First-principles data

optB88-vdW gives KCo2Ga9 (space group #191) a formation energy per atom of -0.25 eV per atom.
PBEsol gives LiLaSnP2 (space group Pmmm) (on the lattice of LiLaPbP2) an average nearest-neighbor distance of 2.693 angstrom and an average distance from the Sn site to its 8 nearest neighbors of 2.894 angstrom.